According to LDA, the (010) surface of Ni3AgSn2Bi in Cm (4.2 Å film) (remark: doubtful: it includes the strain energy of another functional's geometry) has a surface energy of 1.1 J/m2. According to SOGGA, the (010) surface of Cd2 Hg3 S3 Se2 in Imm2, orthorhombic (t_film = 6.3 Å) (remark: doubtful: it includes the strain energy of another functional's geometry) has a surface energy of 0.3 J/m2. At the PBEsol level, the (11-20) surface of Cr1 Ir2 Pd1 in R-3m, rhombohedral (t_film = 4.0 Å) shows a surface energy of 2.9 J/m2. At the PBEsol level, the (100) surface of C49 zirconium disilicide (t_film = 3.7 Å) shows a surface energy of 2.2 J/m2. At the r²SCAN level, the (010) surface of Ag1 Ba1 Bi1 Te3 in P2_1/m, monoclinic (t_film = 9.0 Å) shows a surface energy of 0.4 J/m2. According to r²SCAN, the (101) surface of SrCa2Zn3 in P4/mmm (10.5 Å film) has a surface energy of 0.8 J/m2. At the PET-OMat-S (machine-learned potential) level, the (11-20) surface of Al2C in P-3m1 (4.6 Å film) shows a surface energy of 1.9 J/m2. At the r2SCAN+SOC level, the (100) surface of Ge1 Sn4 Te5 in I4, tetragonal (t_film = 14.7 Å) (remark: doubtful: it includes the strain energy of another functional's geometry) shows a surface energy of 0.2 J/m2. At the LDA level, the (010) surface of Ni1 Rh4 Zn1 in C2/m, monoclinic (t_film = 7.9 Å) (remark: doubtful: it includes the strain energy of another functional's geometry) shows a surface energy of 3.2 J/m2. According to SOGGA, the (10-10) surface of Ag3 Ca1 Sr2 in P-3m1, trigonal (t_film = 4.6 Å) (remark: doubtful: it includes the strain energy of another functional's geometry) has a surface energy of 0.7 J/m2. At the PET-OMAD-S+D3(BJ) (machine-learned potential) level, the (11-20) surface of wurtzite aluminum monophosphide (t_film = 3.9 Å) shows a surface energy of 1.1 J/m2. According to vdW-DF3-opt2, the (001) surface of Cu1 Zr8 in I4/mmm, tetragonal (t_film = 4.2 Å) (remark: doubtful: it includes the strain energy of another functional's geometry) has a surface energy of 1.5 J/m2.